| formula | system | method | remark | φ (uncoated substrate) [eV] |
|---|---|---|---|---|
| pristine Ta(110) | ordered monolayer of the thiol C12H26S (R-SH → RS* + ½ H2, R = dodecyl), areal density 4.35 nm⁻², 1-molecule supercell | optB88-vdW on rev-vdW-DF2 geometries | not checked against measurements; noisy by about 0.05 eV | 4.99 |
| bare Mo(110) | ordered monolayer of the carboxylic acid C7H6O2 (R-COOH → RCOO* + ½ H2, R = phenyl), 3.58 molecules per nm², 1 per cell | rev-vdW-DF2 | not checked against measurements | 4.85 |
| pristine Cu(100) | ordered monolayer of the thiol C12H10S (R-SH → RS* + ½ H2, R = biphenyl-4-yl), areal density 4.51 nm⁻², 2-molecule supercell | rev-vdW-DF2 | not checked against measurements | 4.81 |
| bare Ru(0001) | ordered monolayer of the phosphonic acid C8H19O3P (R-PO(OH)2 → RPO3H* + ½ H2, R = octyl), 4.54 molecules per nm², 2 per cell | optB88-vdW on rev-vdW-DF2 geometries | not checked against measurements; noisy by about 0.05 eV | 5.32 |
| bare TiN(100) | ordered monolayer of the phosphonic acid C6H7O3P (R-PO(OH)2 → RPO3H* + ½ H2, R = phenyl), 3.2 molecules per nm², 2 per cell | optB88-vdW on rev-vdW-DF2 geometries | not checked against measurements; noisy by about 0.05 eV | 3.19 |
| pristine Au(111) | ordered monolayer of the thiol C12H10S (R-SH → RS* + ½ H2, R = biphenyl-4-yl), areal density 4.58 nm⁻², 2-molecule supercell | optB88-vdW on rev-vdW-DF2 geometries | not checked against measurements; noisy by about 0.05 eV; without the herringbone reconstruction | 5.49 |
| bare W(110) | ordered monolayer of the phosphonic acid C18H39O3P (R-PO(OH)2 → RPO3* + H2, R = octadecyl), 4.72 molecules per nm², 1 per cell | optB88-vdW on rev-vdW-DF2 geometries | not checked against measurements; noisy by about 0.05 eV | 5.07 |